crystal	space group	case	functional	remark	vacancy trapping energy of interstitial phosphorus neglecting zero-point energy (positive when trapping is favorable) [eV]	E_bind(P_i–vacancy) incl. ZPE (attraction positive) [eV]
NbAl3	I4/mmm	V_Al–P complex, lowest-energy Al site, P coordinated by 8 Al and 4 Nb	r2SCAN	not checked against measurements; includes the vacancy's move to another kind of site	5.85	5.87